{"compound": "Ba2Ta2O7", "space_group": "C2/m", "system": "(110) surface, 18.6 Å film", "method": "r²SCAN", "surface energy [J/m²]": 0.49}
{"compound": "ScYAsTe (11-20)", "space_group": "R3m", "system": "film thickness 8.0 Å", "method": "SevenNet-0 (machine-learned potential)", "surface energy [J/m²]": 0.74}
{"compound": "Ga4HgP4Se (11-20)", "space_group": "R3m", "system": "film thickness 3.9 Å", "method": "r²SCAN+SOC", "remark": "doubtful: it includes the strain energy of another functional's geometry", "surface energy [J/m²]": 0.50}
{"compound": "InAl4Sb5", "space_group": "I-4", "system": "(100) surface, 9.8 Å film", "method": "HISS+SOC", "remark": "doubtful: it includes the strain energy of another functional's geometry", "surface energy [J/m²]": 1.06}
{"compound": "SnLaMg (100)", "space_group": "P4/nmm", "system": "film thickness 18.4 Å", "method": "HISS", "remark": "doubtful: it includes the strain energy of another functional's geometry", "surface energy [J/m²]": 1.00}
{"compound": "SnTiS2Se2 (110)", "space_group": "Imm2", "system": "film thickness 5.1 Å", "method": "PET-OMat-S (machine-learned potential)", "surface energy [J/m²]": 0.19}
{"compound": "InSbSe2 (10-10)", "space_group": "R-3m", "system": "film thickness 4.8 Å", "method": "MACE-MPA-0 (machine-learned potential)", "surface energy [J/m²]": 0.16}
{"compound": "Bi2CuO4", "space_group": "I4/mmm", "system": "(100) surface, 7.8 Å film", "method": "HISS", "remark": "doubtful: it includes the strain energy of another functional's geometry", "surface energy [J/m²]": 0.58}
{"compound": "GaCuZr (100)", "space_group": "Pnma", "system": "film thickness 9.7 Å", "method": "HISS", "remark": "doubtful: it includes the strain energy of another functional's geometry", "surface energy [J/m²]": 2.23}
{"compound": "Cr2Nb (10-10)", "space_group": "P63/mmc", "system": "film thickness 8.4 Å", "method": "GGA-PBEsol", "surface energy [J/m²]": 3.24}
{"compound": "CsIF6 (11-20)", "space_group": "R-3", "system": "film thickness 12.2 Å", "method": "HISS", "remark": "doubtful: it includes the strain energy of another functional's geometry", "surface energy [J/m²]": -0.11}
{"compound": "Nb3Ta8 (110)", "space_group": "C2/m", "system": "film thickness 4.4 Å", "method": "HSE", "remark": "doubtful: it includes the strain energy of another functional's geometry", "surface energy [J/m²]": 2.67}
{"compound": "CuGe2As3 (010)", "space_group": "Cc", "system": "film thickness 11.9 Å", "method": "HSEsol", "surface energy [J/m²]": 0.77}
{"compound": "GaZnAgSe3 (010)", "space_group": "Cm", "system": "film thickness 6.0 Å", "method": "r²SCAN", "surface energy [J/m²]": 0.36}
{"compound": "NiSbTe (110)", "space_group": "P213", "system": "film thickness 8.9 Å", "method": "HSE", "remark": "doubtful: it includes the strain energy of another functional's geometry", "surface energy [J/m²]": 0.64}
{"compound": "W2TaTi (110)", "space_group": "F-43m", "system": "film thickness 11.2 Å", "method": "r²SCAN+SOC", "surface energy [J/m²]": 2.75}
{"compound": "Al2Hf3 (100)", "space_group": "P42/mnm", "system": "film thickness 15.0 Å", "method": "GGA-PBEsol", "surface energy [J/m²]": 2.15}
{"compound": "RhIr3 (100)", "space_group": "I4/mmm", "system": "film thickness 3.8 Å", "method": "r²SCAN", "surface energy [J/m²]": 3.01}
{"compound": "CuAl4", "space_group": "R-3m", "system": "(10-11) surface, 7.3 Å film", "method": "GGA-PBEsol", "surface energy [J/m²]": 1.05}
{"compound": "orthorhombic LaYO3", "space_group": "Pnma", "system": "(001) surface, 8.8 Å film", "method": "r²SCAN", "surface energy [J/m²]": 1.23}
{"compound": "NiCo2Rh (110)", "space_group": "P4mm", "system": "film thickness 7.2 Å", "method": "SevenNet-l3i5 (machine-learned potential)", "surface energy [J/m²]": 2.17}
{"compound": "SrBiAs", "space_group": "Cmcm", "system": "(001) surface, 10.8 Å film", "method": "HSE12", "remark": "doubtful: it includes the strain energy of another functional's geometry", "surface energy [J/m²]": 0.42}
{"compound": "Pd4PtTa2 (001)", "space_group": "C2/m", "system": "film thickness 12.6 Å", "method": "TM", "remark": "doubtful: it includes the strain energy of another functional's geometry", "surface energy [J/m²]": 2.90}
{"compound": "Mo6W (101)", "space_group": "I4/mmm", "system": "film thickness 9.3 Å", "method": "HISS", "remark": "doubtful: it includes the strain energy of another functional's geometry", "surface energy [J/m²]": 4.01}